TiO2 (anatase, 8 f.u.) with 2 of the Ti sites occupied by Sr and 2 of the O sites vacant (lowest-energy config. found, stress = 0, SG P-1, ideal anatase axes, a ≤ b, single domain, const. strain, T = 0 K) was studied in LDA (remark: the same calculation in r2SCAN+rVV10 missed its lab check; the anatase cell is probably only metastable; the anatase cell is partly reconstructed), where its directionally averaged static relative permittivity εr equals 13.8, its static dielectric constant along a equals 14.1, its static κ along the b axis equals 11.7 and its static permittivity εc equals 15.6.